DFT results

## monoclinic InAl2N3 in Cc
DD-RSH-CAM results
calculated widest gap near the Fermi level: 3.755 eV
calculated gap between filled and empty levels: 3.755 eV